{"formula": "MgYPd4", "sg": "F-43m", "xc": "GGA-PBEsol", "bulk modulus [GPa]": 137}
{"formula": "WTi3Si4", "sg": "Pmm2", "xc": "GGA-PBEsol", "bulk modulus [GPa]": 164}
{"formula": "TaW3Mo2", "sg": "Cmm2", "xc": "PET-MAD-S 1.6 (machine-learned potential)", "bulk modulus [GPa]": 199}
{"formula": "BaLuB2O6", "sg": "R-3", "xc": "GGA-PBEsol", "bulk modulus [GPa]": 80}
{"formula": "Cu2ScGaSe4", "sg": "I-42m", "xc": "N12", "bulk modulus [GPa]": 63}
{"formula": "Ti3PtS4Se2Te2", "sg": "P1", "xc": "PET-OMat-S+D3(BJ) (machine-learned potential)", "bulk modulus [GPa]": 40}
{"formula": "Zn2SeTe", "sg": "P3m1", "xc": "DFT-LDA", "bulk modulus [GPa]": 62}
{"formula": "TiO2-B", "xc": "PET-OMAD-S (machine-learned potential)", "bulk modulus [GPa]": 185, "measured": "TiO2 (phase not stated): bulk modulus 214 GPa"}
{"formula": "Ga4AlP2Bi2Sb", "sg": "Cm", "xc": "PET-MAD-S 1.6 (machine-learned potential)", "bulk modulus [GPa]": 55}
{"formula": "Sn2HfSiO8", "sg": "Imm2", "xc": "GGA-PBEsol", "bulk modulus [GPa]": 214}
{"formula": "V4AuGa", "sg": "Cmmm", "xc": "GGA-PBEsol", "bulk modulus [GPa]": 186}
{"formula": "PtS2", "sg": "Fd-3m", "xc": "GGA-PBEsol", "bulk modulus [GPa]": 54}
{"formula": "Y6In2O", "sg": "Fm-3m", "xc": "PET-OMAD-S (machine-learned potential)", "bulk modulus [GPa]": 64}
{"formula": "VMo3", "sg": "P4/mmm", "xc": "HSE", "bulk modulus [GPa]": 272}
{"formula": "Nb3Hg", "sg": "Pm-3n", "xc": "GGA-PBEsol", "bulk modulus [GPa]": 179}
{"formula": "GaTaO4", "sg": "C2/m", "xc": "SevenNet-l3i5+D3(BJ) (machine-learned potential)", "bulk modulus [GPa]": 176}
{"formula": "Sc2SbSe", "sg": "P4/mmm", "xc": "GGA-PBEsol", "bulk modulus [GPa]": 79}
{"formula": "BaAg2Te2", "sg": "I4/mmm", "xc": "PET-OMAD-S (machine-learned potential)", "bulk modulus [GPa]": 45}
{"formula": "Zr3VP4", "sg": "P3m1", "xc": "HSE", "bulk modulus [GPa]": 152}
{"formula": "ZrV3C2N2", "sg": "Pmmm", "xc": "PET-OMAD-S (machine-learned potential)", "bulk modulus [GPa]": 275}
{"formula": "TaAgAl2", "sg": "P4/mmm", "xc": "GGA-PBEsol", "bulk modulus [GPa]": 135}
{"formula": "Mg2Zn3Se2Te3", "sg": "R3m", "xc": "GGA-PBEsol", "bulk modulus [GPa]": 48}
{"formula": "Ta2CoRu5", "sg": "I4/mmm", "xc": "SevenNet-0 (machine-learned potential)", "bulk modulus [GPa]": 266}
{"formula": "MgHgO2", "sg": "R-3m", "xc": "GGA-PBEsol", "bulk modulus [GPa]": 105}